[PBE+D3(BJ)] Al4SbAs3 (P-43m): theoretical direct gap Eg,dir = 0.740 eV
[HSE03] Ge₃S₂Te (I4/mmm) (remark: doubtful: the step to a band edge, which was taken from another method's bands, may not hold here): theoretical bandgap energy = 0.00 eV
[PBE+D3(BJ)] ordered ReS₁.₂₅Se₀.₇₅ (P3m1), lattice fixed to that of W₄S₅Se₃: N(E) within ~0.4 eV of EF = 0.802 states/eV per atom, spin polarisation of the electronic states near the Fermi level = 7.46 %, largest local spin magnetic moment μ_spin = 0.346 μ_B
[HSE06@PBE] rock-salt RbI (Fm-3m): theoretical direct gap Eg,dir = 4.739 eV [lab value: band gap 6.1 eV (rocksalt)]
[DFT (r2SCAN)] D019 V₃Sn, P = 4 GPa: relative change in volume ΔV/V0 = -2.477 %
[PBE+D3(BJ)] ZrCl₄ (P2/c) (remark: doubtful): hole conductivity effective mass (directional harmonic mean) = 1.852 mₑ
[DFT-PBEsol] Ga₂AlSb₃ (P3m1), +2% (10-10) biaxial strain, out-of-plane dimension fixed: avg. NN distance rNN = 2.675 Å, minimum first-shell distance around Sb = 2.672 Å, longest Sb–neighbour distance in the first coordination sphere = 2.719 Å
[DFT (LDA)] TiSnS₄ (P-3m1), +2.4% biaxial strain parallel to (0001): frequency of the lowest Γ-point optical mode (negative values denote imaginary frequencies) = 32.88 cm^-1
[PBE0@PBE] Mo2SSe3, sheet (remark: doubtful): IP = 6.13 eV
[vdW-DF-C09] Al4P3As (Amm2) (remark: doubtful: it includes the strain energy of another functional's geometry): heat of formation = -0.57 eV per atom
[SevenNet-l3i5+D3(BJ) (machine-learned potential)] ordered Y₃Ta₀.₅Nb₀.₅O₇ (C2/m): heat of formation = -3.40 eV per atom
[r²SCAN+D3(BJ)] BiSbSeTe₂ (C2/m), +0.8% biaxial strain parallel to (100): a-axis length = 20.38 Å, unit-cell parameter b = 4.282 Å, cell length c = 7.429 Å, mass per unit volume = 6.864 g cm⁻³, avg. NN distance rNN = 3.003 Å, minimum first-shell distance around Sb = 2.959 Å
[LAK] SrHF (F-43m), -1.5% biaxial strain parallel to (001): volume = 16.2 A^3/atom
[DFT-PBE] AlZn (P4/mmm): N(E) within ~0.2 eV of EF = 0.392 states/eV per atom, average band velocity magnitude at EF = 13.84 10⁵ m/s
[DFT-PBE] TaMoN (R3m): frequency of the lowest Γ-point optical mode (negative values denote imaginary frequencies) = 97.12 cm^-1
[PET-OMat-S (machine-learned potential)] Sr₅Si₃ (I4/mcm), +1.5% biaxial strain parallel to (001): strain energy = 2.414 meV/atom, average of the two in-plane principal stresses (tension taken as positive) = 0.846 GPa